Task: estimate the r²SCAN+rVV10 result for the reaction O-H* + TiI4 → O-TiI3* + HI on amorphous SiO$_2$ surface with an OH density of 4.1 nm⁻² (A = 1.45 nm² per cell) (remark: one patch of a glass that a learned potential made; the slab has a lower form).
Answer: H-I distance at the transition state (a bond that the reaction forms) 2.01 Å, Ti-O distance at the transition state (a bond that the reaction forms) 1.94 Å, O-H distance at the transition state (a bond that the reaction breaks) 1.11 Å, Ti-I distance at the transition state (a bond that the reaction breaks) 3.64 Å, lower bound on the transition state's imaginary frequency 41 cm-1 and zero-point correction to the transition-state energy (relative to the separated reactants) -0.08 eV

Task: estimate the r²SCAN+rVV10 result for the reaction O-H* + O-SiH2I* → (O)2SiH2* + HI (later ligand exchange; following O-H* + SiH2I2 → O-SiH2I* + HI; the grafted Si is bonded to one O of the surface) on hydroxylated alpha-Al$_2$O$_3$ (0001) surface with 15.3 bridging OH groups per square nanometre (A = 1.37 nm² per surface cell) (remark: the saddle covers only part of the step).
Answer: H-I distance at the transition state (a bond that the reaction forms) 2.81 Å, Si-O distance at the transition state (a bond that the reaction forms) 2.28 Å, O-H distance at the transition state (a bond that the reaction breaks) 0.96 Å, Si-I distance at the transition state (a bond that the reaction breaks) 2.56 Å and lower bound on the transition state's imaginary frequency 88 cm-1